Calculated properties

r2SCAN predicts that Hf diffusing by the vacancy mechanism in OsAl (space group #221) (on the Al sublattice, in a pair with one Al vacancy) has a QTAIM (Bader) net atomic charge of Hf at the saddle point of 1.67 e, a μ(Hf) at the transition state of 0 μ_B, a defect relaxation volume in the saddle-point configuration of 8.1 Å3 and a shortest Hf-Os interatomic distance at the saddle point of 2.52 angstrom. r²SCAN on r²SCAN+rVV10 geometries predicts that a surface Hf atom (bonded to 6 O, and to I of the adsorbate; 1.3 Å below the adsorbate-free surface's top heavy atom; one of 4 alike) beside reacted SiI4 (split into I3Si (on Hf and O) and I (on Hf)) on bare m-HfO2(-111) surface (surface coverage 0.76 nm⁻²) (remark: other products may be lower) has a Bader charge on Hf in the ground state of 2.58 e, a Hf Bader charge (core-hole state, incl. hole charge) of 2.65 e and a highest minus lowest initial-state Hf 4f7/2 core-level shift (CLS) among like atoms of 0.55 eV. r2SCAN predicts that Hf on Ru's site in RuAl (space group Pm-3m) has a Bader charge on Hf of 1.32 e, a Hf magnetic moment of 0 μ_B, a defect relaxation volume of 9.9 Å3, a d_min(Hf-Al) of 2.79 angstrom and a d_min(Hf-Ru) of 2.85 angstrom. r²SCAN on r²SCAN+rVV10 geometries gives a Hf atom (bonded to 4 Cl, and to 2 O of the surface) of intact adsorbed HfCl4 on adsorbate-free wurtzite-type ZnO(10-10) (surface coverage 0.75 nm⁻²) (remark: less sure, as electrons probably drifted into a level that the hole pulls down) a Hf Bader charge (core-hole state, incl. hole charge) of 2.47 e and a Bader electrons gained by the adsorbate upon core-hole creation (overestimates the charge transfer) of 0.53. r2SCAN gives C on O's site next to Y on Hf's site in HfZrO4 (space group Pc) (polar orthorhombic phase, Hf and Zr in alternate (001) planes, charge -1, on the O site with 2 Hf at 2.12 to 2.24 Å and 2 Zr at 2.15 to 2.26 Å, atom: Hf with 6 O at 2.04 to 2.22 Å and 1 C at 2.12 Å, 2.1 Å from the defect) a ground-state Bader charge of Hf of 2.50 e and a shift in the QTAIM atomic charge of Hf from its value in the defect-free crystal of -0.16 e. r²SCAN on r²SCAN+rVV10 geometries predicts that a Hf atom (bonded to 4 O, and to F of the surface) of intact adsorbed Hf(OMe)4 on (0001) surface of β-Si3N4 with 6.0 F/nm² and 6.0 NH/nm² (surface coverage 0.67 nm⁻²) (remark: at best metastable, as a reacted form is lower) has a Bader charge on Hf in the ground state of 2.58 e, a Hf Bader charge (core-hole state, incl. hole charge) of 2.73 e and a Bader electrons gained by the adsorbate upon core-hole creation (overestimates the charge transfer) of 0.07.